Relaxed structures from a DFT study of Si(OEt)4 adsorbed on θ-TaN(0001), with a full layer of NH in the places of the next N

They can include metastable forms and reference structures, such as a clean host or a free molecule. Learned potentials proposed many of the starting structures, and made any amorphous part.

A slab (C8H32N48O4SiTa48), relaxed in r2SCAN+rVV10 with the first 36 atoms held:
141
Lattice="10.1499 0 0 -5.0749 8.79 0 0 0 35" pbc="T T F"
Ta 0 0 5
Ta 5.075 0 5
Ta 2.537 1.465 5
Ta 7.612 1.465 5
Ta 0 2.93 5
Ta 5.075 2.93 5
Ta -2.537 4.395 5
Ta 2.537 4.395 5
Ta 0 5.86 5
Ta 5.075 5.86 5
Ta -2.537 7.325 5
Ta 2.537 7.325 5
N 3.383 0 6.44
N 8.458 0 6.44
N 0.846 1.465 6.44
N 5.921 1.465 6.44
N -1.692 2.93 6.44
N 3.383 2.93 6.44
N 0.846 4.395 6.44
N 5.921 4.395 6.44
N -1.692 5.86 6.44
N 3.383 5.86 6.44
N -4.229 7.325 6.44
N 0.846 7.325 6.44
Ta 0 0 7.88
Ta 5.075 0 7.88
Ta 2.537 1.465 7.88
Ta 7.612 1.465 7.88
Ta 0 2.93 7.88
Ta 5.075 2.93 7.88
Ta -2.537 4.395 7.88
Ta 2.537 4.395 7.88
Ta 0 5.86 7.88
Ta 5.075 5.86 7.88
Ta -2.537 7.325 7.88
Ta 2.537 7.325 7.88
N 3.383 0 9.314
N 8.457 0 9.312
N 0.846 1.465 9.313
N 5.92 1.465 9.313
N -1.692 2.929 9.313
N 3.383 2.93 9.313
N 0.845 4.395 9.313
N 5.921 4.394 9.312
N -1.692 5.86 9.313
N 3.382 5.859 9.312
N -4.229 7.324 9.312
N 0.844 7.325 9.313
Ta 5.073 0 10.771
Ta 2.537 1.464 10.772
Ta 7.611 1.464 10.771
Ta -0.001 2.929 10.77
Ta 5.074 2.928 10.771
Ta 2.536 4.393 10.771
Ta 7.612 4.393 10.77
Ta -0.002 5.859 10.772
Ta 5.074 5.857 10.766
Ta -2.538 7.324 10.771
Ta 2.535 7.324 10.767
Ta -5.075 8.789 10.767
N 3.381 0.001 12.179
N 0.845 1.463 12.174
N 5.922 1.465 12.177
N 3.381 2.931 12.179
N 8.458 2.928 12.176
N 0.845 4.396 12.177
N 5.922 4.393 12.172
N -1.693 5.861 12.178
N 3.383 5.86 12.171
N 0.843 7.325 12.175
N 5.92 7.323 12.171
N 3.383 8.788 12.172
Ta 5.071 0.001 13.639
Ta 2.534 1.467 13.646
Ta 7.614 1.461 13.644
Ta 0.002 2.928 13.635
Ta 5.074 2.929 13.639
Ta 2.535 4.397 13.645
Ta 7.613 4.391 13.638
Ta -0.004 5.862 13.643
Ta 5.076 5.853 13.624
Ta -2.54 7.325 13.645
Ta 2.53 7.322 13.628
Ta -5.073 8.787 13.628
N 3.384 0.004 14.879
N 0.837 1.464 14.869
N 5.921 1.468 14.871
N -1.688 2.933 14.875
N 3.387 2.934 14.88
N 0.84 4.395 14.874
N 5.923 4.4 14.869
N -1.694 5.859 14.878
N 3.392 5.872 14.858
N 0.848 7.33 14.873
N 5.911 7.322 14.864
N 3.39 8.78 14.863
H 3.411 0.014 15.89
H 0.747 1.404 15.875
H 5.907 1.498 15.88
H 3.396 2.942 15.891
H -1.662 2.977 15.885
H 0.82 4.369 15.884
H 5.931 4.461 15.88
H -1.694 5.861 15.891
H 3.49 5.962 15.86
H 0.894 7.347 15.884
H 5.84 7.297 15.873
H 3.413 8.709 15.871
H 7.805 1.352 17.141
H 1.958 5.481 17.313
H 2.201 1.701 17.355
H 4.171 4.303 17.539
H -2.944 7.999 17.465
H 5.508 0.522 17.701
O 4.447 6.281 17.858
O -4.781 8.755 18.009
C 7.554 0.973 18.137
O 2.801 8.369 18.191
C 2.332 1.186 18.31
H 5.776 2.176 18.285
C 2.328 5.137 18.282
C 3.84 5.051 18.265
C -3.38 8.608 18.266
C 6.078 1.132 18.407
H 3.401 1.1 18.51
H 1.9 4.154 18.487
Si 4.243 7.724 18.565
H 8.15 1.534 18.867
H 1.982 5.833 19.049
H 1.881 1.79 19.1
H -3.229 8.079 19.214
H 4.227 4.772 19.251
H 5.824 0.809 19.419
O 4.371 7.455 20.172
H -0.161 1.329 20.486
H 2.881 8.7 20.888
C 3.881 8.346 21.169
C -0.256 0.726 21.391
H 0.737 0.371 21.67
H 3.777 7.762 22.086
H -0.632 1.368 22.191

A slab (C8H32N48O4SiTa48), relaxed in r2SCAN+rVV10 with the first 36 atoms held:
141
Lattice="10.1499 0 0 -5.0749 8.79 0 0 0 35" pbc="T T F"
Ta 0 0 5
Ta 5.075 0 5
Ta 2.537 1.465 5
Ta 7.612 1.465 5
Ta 0 2.93 5
Ta 5.075 2.93 5
Ta -2.537 4.395 5
Ta 2.537 4.395 5
Ta 0 5.86 5
Ta 5.075 5.86 5
Ta -2.537 7.325 5
Ta 2.537 7.325 5
N 3.383 0 6.44
N 8.458 0 6.44
N 0.846 1.465 6.44
N 5.921 1.465 6.44
N -1.692 2.93 6.44
N 3.383 2.93 6.44
N 0.846 4.395 6.44
N 5.921 4.395 6.44
N -1.692 5.86 6.44
N 3.383 5.86 6.44
N -4.229 7.325 6.44
N 0.846 7.325 6.44
Ta 0 0 7.88
Ta 5.075 0 7.88
Ta 2.537 1.465 7.88
Ta 7.612 1.465 7.88
Ta 0 2.93 7.88
Ta 5.075 2.93 7.88
Ta -2.537 4.395 7.88
Ta 2.537 4.395 7.88
Ta 0 5.86 7.88
Ta 5.075 5.86 7.88
Ta -2.537 7.325 7.88
Ta 2.537 7.325 7.88
N 3.383 0 9.313
N 0.846 1.464 9.314
N 5.921 1.465 9.313
N -1.692 2.929 9.313
N 3.383 2.929 9.313
N 0.845 4.394 9.313
N 5.921 4.394 9.313
N -1.692 5.859 9.312
N 3.382 5.86 9.312
N 0.845 7.324 9.313
N 5.92 7.325 9.312
N 3.383 8.789 9.313
Ta 2.537 1.463 10.772
Ta 7.612 1.463 10.769
Ta 0 2.928 10.771
Ta 5.074 2.928 10.77
Ta 2.536 4.393 10.769
Ta 7.612 4.393 10.77
Ta -0.001 5.858 10.77
Ta 5.073 5.858 10.768
Ta -2.539 7.324 10.768
Ta 2.536 7.323 10.771
Ta 0 8.789 10.77
Ta 5.074 8.789 10.771
N 0.847 1.463 12.179
N 5.921 1.465 12.174
N -1.691 2.929 12.175
N 3.383 2.928 12.176
N 0.845 4.394 12.174
N 5.921 4.394 12.174
N -1.694 5.859 12.174
N 3.38 5.86 12.174
N 0.843 7.322 12.176
N 5.918 7.323 12.173
N -1.69 8.789 12.175
N 3.383 8.787 12.176
Ta 5.078 0 13.637
Ta 2.54 1.461 13.648
Ta 7.614 1.462 13.63
Ta 0.001 2.927 13.638
Ta 5.075 2.929 13.639
Ta 2.536 4.391 13.632
Ta 7.612 4.393 13.641
Ta -0.005 5.855 13.638
Ta 5.068 5.856 13.631
Ta -2.541 7.326 13.628
Ta 2.533 7.322 13.644
Ta 5.075 8.788 13.644
N 8.457 0.003 14.875
N 0.846 1.467 14.881
N 5.927 1.469 14.868
N -1.69 2.926 14.864
N 3.385 2.937 14.875
N 0.851 4.396 14.87
N 5.921 4.4 14.874
N -1.696 5.868 14.868
N 3.382 5.857 14.871
N 0.84 7.323 14.873
N 5.922 7.315 14.861
N -1.687 8.781 14.87
H 8.434 0.029 15.886
H 0.85 1.488 15.893
H 5.938 1.495 15.878
H 8.458 2.897 15.871
H 3.381 2.988 15.885
H 0.903 4.422 15.88
H 5.924 4.438 15.886
H -1.733 5.935 15.877
H 3.387 5.856 15.884
H 0.768 7.291 15.882
H 5.93 7.255 15.868
H -1.626 8.694 15.876
H -0.828 4.476 17.11
H 4.075 1.453 17.253
H -3.375 8.437 17.302
H 6.147 0.062 17.48
H 4.382 7.765 17.514
H 7.203 3.225 17.555
O -0.532 7.683 17.906
H 5.431 6.41 17.959
H 8.615 2.321 18.128
C -1.279 4.459 18.108
C 5.356 0.027 18.236
C 4.551 1.311 18.226
C 5.115 7.415 18.246
C 8.017 3.224 18.284
O -2.105 5.621 18.252
C -3.847 8.353 18.29
H 5.204 2.167 18.415
H 0.913 0.57 18.584
H -0.471 4.48 18.849
Si -1.59 7.004 18.94
H 3.778 1.293 18.997
H 4.635 7.361 19.225
H 0.75 8.655 19.211
H 7.587 3.187 19.286
O -2.892 7.919 19.26
O -0.814 6.784 20.349
H -2.999 5.229 20.948
H -1.503 4.442 21.48
C -1.461 6.593 21.608
C -2.189 5.267 21.679
H -2.155 7.421 21.785
H -0.675 6.641 22.365
H -2.619 5.126 22.672

A slab (C8H32N48O4SiTa48), relaxed in r2SCAN+rVV10 with the first 36 atoms held:
141
Lattice="10.1499 0 0 -5.0749 8.79 0 0 0 35" pbc="T T F"
Ta 0 0 5
Ta 5.075 0 5
Ta 2.537 1.465 5
Ta 7.612 1.465 5
Ta 0 2.93 5
Ta 5.075 2.93 5
Ta -2.537 4.395 5
Ta 2.537 4.395 5
Ta 0 5.86 5
Ta 5.075 5.86 5
Ta -2.537 7.325 5
Ta 2.537 7.325 5
N 3.383 0 6.44
N 8.458 0 6.44
N 0.846 1.465 6.44
N 5.921 1.465 6.44
N -1.692 2.93 6.44
N 3.383 2.93 6.44
N 0.846 4.395 6.44
N 5.921 4.395 6.44
N -1.692 5.86 6.44
N 3.383 5.86 6.44
N -4.229 7.325 6.44
N 0.846 7.325 6.44
Ta 0 0 7.88
Ta 5.075 0 7.88
Ta 2.537 1.465 7.88
Ta 7.612 1.465 7.88
Ta 0 2.93 7.88
Ta 5.075 2.93 7.88
Ta -2.537 4.395 7.88
Ta 2.537 4.395 7.88
Ta 0 5.86 7.88
Ta 5.075 5.86 7.88
Ta -2.537 7.325 7.88
Ta 2.537 7.325 7.88
N 3.383 0 9.313
N 8.458 -0.001 9.313
N 0.846 1.465 9.313
N 5.921 1.464 9.313
N -1.692 2.929 9.313
N 3.383 2.929 9.313
N 0.845 4.395 9.313
N 5.921 4.394 9.312
N -1.692 5.86 9.313
N 3.382 5.859 9.312
N -4.229 7.325 9.312
N 0.845 7.324 9.313
Ta 0 -0.001 10.77
Ta 2.537 1.464 10.772
Ta 7.612 1.463 10.77
Ta 0 2.929 10.77
Ta 5.074 2.927 10.769
Ta 2.536 4.393 10.771
Ta 7.612 4.393 10.77
Ta -0.002 5.859 10.771
Ta 5.074 5.858 10.765
Ta -2.538 7.325 10.771
Ta 2.536 7.323 10.769
Ta -0.002 8.788 10.77
N 3.381 0.001 12.178
N 0.847 1.464 12.177
N 5.921 1.463 12.175
N 3.385 2.931 12.178
N 8.458 2.928 12.175
N 0.845 4.396 12.177
N 5.921 4.393 12.171
N -1.695 5.86 12.178
N 3.381 5.858 12.172
N 0.844 7.323 12.175
N 5.919 7.324 12.173
N 3.383 8.787 12.176
Ta 0.001 -0.001 13.64
Ta 2.538 1.469 13.646
Ta 7.614 1.459 13.64
Ta 0.001 2.929 13.634
Ta 5.079 2.925 13.637
Ta 2.534 4.393 13.645
Ta 7.613 4.391 13.638
Ta -0.007 5.86 13.642
Ta 5.072 5.856 13.617
Ta -2.541 7.327 13.645
Ta 2.533 7.321 13.636
Ta -0.003 8.786 13.634
N 3.389 0.005 14.876
N 0.843 1.468 14.875
N 5.921 1.46 14.872
N -1.688 2.927 14.868
N 3.394 2.938 14.876
N 0.84 4.396 14.875
N 5.918 4.405 14.86
N -1.698 5.858 14.879
N 3.391 5.866 14.864
N 0.845 7.327 14.873
N 5.914 7.318 14.86
N 3.384 8.783 14.876
H 3.413 0.028 15.887
H 5.894 1.427 15.883
H 0.834 1.472 15.887
H -1.663 2.92 15.877
H 3.485 3.001 15.882
H 0.824 4.392 15.886
H 5.904 4.497 15.867
H -1.722 5.849 15.892
H 3.475 5.911 15.872
H 5.825 7.227 15.862
H 0.856 7.338 15.885
H 3.372 8.75 15.888
H 6.57 3.018 17.111
H -2.797 7.645 17.333
H 2.058 2.616 17.384
H 2.114 5.115 17.442
H 0.056 0.026 17.477
H -1.284 3.801 17.739
O 4.847 6.845 17.839
O 3.94 4.367 18.03
C 6.806 3.369 18.121
O 6.502 4.764 18.201
C 5.445 8.086 18.23
H 8.563 2.136 18.271
C 1.897 3.154 18.322
C 2.536 4.521 18.261
C -3.194 8.003 18.286
C 8.274 3.18 18.416
H 2.301 0.201 18.486
H 0.822 3.243 18.485
Si 5.06 5.414 18.568
H 6.187 2.8 18.825
H 2.323 2.57 19.14
H -2.866 7.322 19.074
H 2.37 5.068 19.197
H 5.033 8.388 19.199
H -1.638 3.471 19.441
O 4.938 5.706 20.17
H 4.397 3.044 20.508
H 6.428 4.466 20.896
C 5.428 4.823 21.175
C 4.49 3.655 21.408
H 3.497 4.014 21.681
H 5.534 5.415 22.087
H 4.864 3.022 22.215

The free adsorbate (C8H20O4Si), relaxed in r2SCAN+rVV10:
33
C8H20O4Si
Si 0.406 0.188 -0.015
C -1.276 0.666 2.861
C 0.19 0.338 2.673
O 0.691 0.854 1.438
H -1.882 0.194 2.085
H -1.436 1.745 2.815
H -1.622 0.308 3.833
H 0.353 -0.743 2.708
H 0.791 0.796 3.462
C -1.065 -3.001 -0.605
C 0.271 -2.349 -0.881
O 0.598 -1.417 0.153
H -1.292 -3.744 -1.373
H -1.05 -3.5 0.365
H -1.856 -2.251 -0.6
H 1.072 -3.094 -0.902
H 0.26 -1.846 -1.855
C -3.065 1.602 -1.262
C -1.594 1.715 -0.94
O -1.096 0.422 -0.594
H -3.221 0.913 -2.093
H -3.619 1.23 -0.399
H -3.47 2.577 -1.539
H -1.033 2.099 -1.798
H -1.436 2.406 -0.103
C 3.618 -0.146 -1.004
C 2.808 1.122 -0.832
O 1.418 0.896 -1.069
H 3.466 -0.563 -2.001
H 4.681 0.066 -0.877
H 3.326 -0.897 -0.268
H 2.944 1.536 0.172
H 3.123 1.879 -1.554

A slab (C8H32N48O4SiTa48), relaxed in rev-vdW-DF2 with the first 36 atoms held:
141
Lattice="10.1844 0 0 -5.0922 8.8199 0 0 0 35.119" pbc="T T F"
Ta 0 0 5.017
Ta 5.092 0 5.017
Ta 2.546 1.47 5.017
Ta 7.638 1.47 5.017
Ta 0 2.94 5.017
Ta 5.092 2.94 5.017
Ta -2.546 4.41 5.017
Ta 2.546 4.41 5.017
Ta 0 5.88 5.017
Ta 5.092 5.88 5.017
Ta -2.546 7.35 5.017
Ta 2.546 7.35 5.017
N 3.394 0 6.462
N 8.487 0 6.462
N 0.849 1.47 6.462
N 5.941 1.47 6.462
N -1.698 2.94 6.462
N 3.395 2.94 6.462
N 0.849 4.41 6.462
N 5.941 4.41 6.462
N -1.698 5.88 6.462
N 3.394 5.88 6.462
N -4.243 7.35 6.462
N 0.849 7.35 6.462
Ta 0 0 7.907
Ta 5.092 0 7.907
Ta 2.546 1.47 7.907
Ta 7.638 1.47 7.907
Ta 0 2.94 7.907
Ta 5.092 2.94 7.907
Ta -2.546 4.41 7.907
Ta 2.546 4.41 7.907
Ta 0 5.88 7.907
Ta 5.092 5.88 7.907
Ta -2.546 7.35 7.907
Ta 2.546 7.35 7.907
N 3.395 0 9.345
N 8.487 0 9.345
N 0.849 1.47 9.345
N 5.941 1.47 9.345
N -1.697 2.94 9.345
N 3.394 2.94 9.345
N 0.849 4.409 9.345
N 5.94 4.41 9.344
N -1.698 5.881 9.344
N 3.394 5.88 9.345
N -4.243 7.35 9.345
N 0.849 7.35 9.345
Ta -0.001 -0.001 10.807
Ta 5.092 0 10.806
Ta 2.545 1.469 10.807
Ta 7.638 1.469 10.806
Ta 0 2.939 10.807
Ta 5.092 2.939 10.806
Ta -2.547 4.41 10.804
Ta 2.546 4.409 10.807
Ta 0 5.879 10.805
Ta 5.091 5.88 10.806
Ta 2.546 7.349 10.807
Ta -2.547 7.35 10.807
N 3.396 0 12.216
N 0.848 1.472 12.217
N 5.942 1.47 12.215
N -1.697 2.941 12.216
N 3.395 2.94 12.216
N 0.849 4.41 12.216
N 5.941 4.41 12.214
N -1.698 5.881 12.214
N 3.394 5.879 12.218
N -4.242 7.351 12.217
N 0.849 7.35 12.215
N 3.394 8.819 12.216
Ta -0.001 0 13.681
Ta 5.095 -0.001 13.682
Ta 2.545 1.469 13.681
Ta 7.639 1.468 13.683
Ta 0 2.94 13.689
Ta 5.093 2.94 13.682
Ta -2.548 4.412 13.673
Ta 2.545 4.406 13.687
Ta -0.001 5.88 13.673
Ta 5.092 5.879 13.681
Ta 2.544 7.348 13.686
Ta -2.545 7.35 13.689
N 3.4 0.007 14.925
N 8.49 0 14.926
N 0.852 1.469 14.926
N 5.942 1.474 14.925
N 3.4 2.937 14.924
N 8.481 2.947 14.916
N 0.845 4.417 14.923
N 5.944 4.41 14.921
N -1.693 5.876 14.918
N 3.398 5.882 14.923
N 0.846 7.349 14.92
N -4.245 7.353 14.92
H 3.43 0.048 15.945
H 0.87 1.472 15.947
H 5.939 1.474 15.947
H 3.424 2.917 15.945
H 8.432 2.977 15.933
H 5.968 4.41 15.943
H 0.826 4.507 15.941
H -1.662 5.817 15.937
H 3.423 5.884 15.942
H 0.796 7.304 15.94
H 5.925 7.369 15.939
H 3.399 8.814 15.947
H -2.275 7.378 17.279
H -0.279 3.118 17.396
H 2.627 4.324 17.407
H 2.435 6.83 17.638
H 8.087 1.408 17.695
H 5.72 6.231 17.764
O 0.621 6.002 18.068
H 7.495 3.029 18.155
C -2.519 7.006 18.289
H -4.474 7.93 18.314
C 8.203 2.229 18.421
C -0.554 2.752 18.403
C 2.741 4.814 18.387
O -1.968 5.684 18.436
C 2.014 6.15 18.398
C 6.163 6.939 18.481
H 3.816 4.965 18.574
H 0.156 1.948 18.663
H -2.062 7.691 19.026
Si -0.498 5.397 19.103
H 2.347 4.143 19.164
H 7.944 1.852 19.421
O -0.373 3.791 19.377
H 2.106 6.641 19.382
H 5.91 6.607 19.499
O -0.266 6.14 20.543
H -2.778 5.222 21.228
C -0.727 5.643 21.806
H -0.447 4.58 21.907
H -2.512 6.872 21.856
C -2.228 5.816 21.973
H -0.185 6.213 22.576
H -2.539 5.483 22.974

A slab (C8H32N48O4SiTa48), relaxed in vdW-DF2 with the first 36 atoms held:
141
Lattice="10.427 0 0 -5.2135 9.03 0 0 0 35.9555" pbc="T T F"
Ta 0 0 5.136
Ta 5.214 0 5.136
Ta 2.606 1.505 5.136
Ta 7.82 1.505 5.136
Ta 0 3.01 5.136
Ta 5.214 3.01 5.136
Ta -2.606 4.515 5.136
Ta 2.606 4.515 5.136
Ta 0 6.02 5.136
Ta 5.213 6.02 5.136
Ta -2.606 7.525 5.136
Ta 2.606 7.525 5.136
N 3.475 0 6.616
N 8.689 0 6.616
N 0.869 1.505 6.616
N 6.083 1.505 6.616
N -1.738 3.01 6.616
N 3.475 3.01 6.616
N 0.869 4.515 6.616
N 6.083 4.515 6.616
N -1.738 6.02 6.616
N 3.475 6.02 6.616
N -4.345 7.525 6.616
N 0.869 7.525 6.616
Ta 0 0 8.095
Ta 5.214 0 8.095
Ta 2.606 1.505 8.095
Ta 7.82 1.505 8.095
Ta 0 3.01 8.095
Ta 5.214 3.01 8.095
Ta -2.606 4.515 8.095
Ta 2.606 4.515 8.095
Ta 0 6.02 8.095
Ta 5.213 6.02 8.095
Ta -2.606 7.525 8.095
Ta 2.606 7.525 8.095
N 3.475 0 9.566
N 8.689 -0.001 9.566
N 0.868 1.504 9.566
N 6.082 1.505 9.566
N -1.738 3.009 9.566
N 3.475 3.009 9.566
N 0.869 4.514 9.566
N 6.082 4.514 9.566
N -1.738 6.02 9.565
N 3.475 6.019 9.566
N -4.345 7.525 9.566
N 0.869 7.525 9.566
Ta 5.213 -0.001 11.065
Ta 10.426 -0.001 11.065
Ta 2.606 1.504 11.066
Ta 7.82 1.504 11.065
Ta -0.001 3.009 11.066
Ta 5.212 3.009 11.065
Ta 2.606 4.514 11.066
Ta 7.819 4.514 11.063
Ta -0.001 6.019 11.063
Ta 5.212 6.019 11.064
Ta -2.608 7.525 11.065
Ta 2.606 7.524 11.066
N 0.868 1.506 12.508
N 6.082 1.504 12.507
N -1.739 3.01 12.506
N 3.475 3.01 12.508
N 0.868 4.514 12.507
N 6.081 4.514 12.505
N -1.739 6.02 12.504
N 3.475 6.019 12.508
N -4.345 7.525 12.507
N 0.868 7.525 12.506
N -1.738 9.029 12.508
N 3.474 9.029 12.507
Ta 5.215 -0.001 14.011
Ta 10.425 0 14.009
Ta 2.605 1.504 14.01
Ta 7.82 1.503 14.011
Ta -0.001 3.008 14.016
Ta 5.212 3.009 14.011
Ta 2.604 4.511 14.015
Ta 7.817 4.516 14.001
Ta -0.001 6.02 14.001
Ta 5.212 6.018 14.008
Ta -2.607 7.524 14.016
Ta 2.604 7.523 14.014
N 3.478 0.004 15.264
N 0.87 1.504 15.265
N 6.082 1.508 15.263
N 3.479 3.008 15.263
N 8.683 3.017 15.254
N 0.864 4.521 15.261
N 6.084 4.514 15.26
N -1.735 6.015 15.254
N 3.478 6.022 15.261
N -4.347 7.528 15.257
N 0.865 7.523 15.258
N 3.477 9.029 15.264
H 3.499 0.027 16.281
H 0.885 1.504 16.282
H 6.08 1.507 16.281
H 3.494 2.995 16.28
H 8.642 3.047 16.266
H 6.106 4.51 16.277
H 0.845 4.594 16.275
H -1.704 5.963 16.269
H 3.501 6.024 16.276
H 0.819 7.483 16.274
H 6.064 7.541 16.271
H 3.475 9.026 16.282
H -2.311 7.479 17.743
H -0.293 3.129 17.808
H 2.692 4.418 17.854
H 2.413 6.924 18.018
H 8.332 1.395 18.132
H 5.93 6.264 18.099
H 7.72 3.01 18.546
O 0.611 6.065 18.47
C -2.589 7.077 18.721
H -4.577 7.933 18.701
C 8.431 2.231 18.833
C -0.563 2.768 18.806
C 2.796 4.935 18.812
C 2.025 6.258 18.794
O -1.998 5.745 18.856
C 6.321 6.955 18.851
H 3.859 5.126 18.985
H 0.148 1.984 19.082
Si -0.512 5.455 19.516
H -2.185 7.738 19.495
H 2.43 4.278 19.604
H 8.177 1.877 19.834
O -0.386 3.836 19.785
H 6.044 6.585 19.84
H 2.102 6.77 19.758
O -0.275 6.2 20.967
H -2.872 5.548 21.734
H -0.603 4.657 22.337
C -0.768 5.734 22.257
H -2.413 7.148 22.348
C -2.247 6.074 22.459
H -0.153 6.235 23.007
H -2.563 5.778 23.462
